DFT results

We ran r2SCAN on amorphous indium hafnium zinc oxide (In:Hf:Zn = 3:1:2 in atomic ratio) with interstitial hydrogen (EF = E_CBM, μ = ½E(H2)) (remark: a learned potential made the glass; not checked against measurements) and found that its standard deviation over sites of the formation energy (charge +1) is 0.27 eV and its standard deviation over sites of the formation energy (charge -1, counting only the hydride at -1) is 0.32 eV.